{"compound": "Cr2Cu2O7", "space_group": "Fdd2", "method": "r2SCAN+U shifted to the HSE06 gap", "refractive index at long wavelengths": 2.74, "electronic permittivity": 7.48, "refractive index at 589 nm": 3.56, "birefringence at long wavelengths": 0.102, "birefringence at 589 nm": 0.156, "onset of direct absorption at 1 per μm [eV]": 2.24}
{"compound": "C12H24Cl2CuN4O18Sr2", "space_group": "P-1", "method": "r2SCAN+rVV10 shifted to the HSE06 gap", "refractive index at long wavelengths": 1.63, "electronic permittivity": 2.67, "refractive index at 589 nm": 1.66, "birefringence at long wavelengths": 0.180, "birefringence at 589 nm": 0.195, "Abbe number": 35}
{"compound": "C14H8Br2O2", "space_group": "P21212", "method": "r2SCAN+rVV10 shifted to the HSE06 gap", "refractive index at long wavelengths": 1.88, "electronic permittivity": 3.53, "refractive index at 589 nm": 1.95, "birefringence at long wavelengths": 0.345, "birefringence at 589 nm": 0.394, "Abbe number": 17}
{"compound": "GaInSr2O5", "space_group": "Cmc21", "method": "r2SCAN shifted to the HSE06 gap", "refractive index at long wavelengths": 1.91, "electronic permittivity": 3.64, "refractive index at 589 nm": 1.94, "birefringence at long wavelengths": 0.046, "birefringence at 589 nm": 0.048, "Abbe number": 33}